Q: What does r²SCAN give for Li$_{3}$Zr$_{6}$Cl$_{11}$ [P$\bar{3}$m1]?
A: The formation energy is -1.68 eV/atom.

Task: estimate the r²SCAN+rVV10 result for LiCd$_{2}$InSe$_{4}$ [I$\bar{4}$2m].
Answer: formation energy -0.88 eV/atom

Task: estimate the r²SCAN result for K$_{4}$Fe$_{2}$O$_{3}$ [Ama2].
Answer: formation energy -1.16 eV/atom

Task: estimate the r²SCAN result for BaYAgTe$_{3}$ [Cmcm].
Answer: formation energy -1.49 eV/atom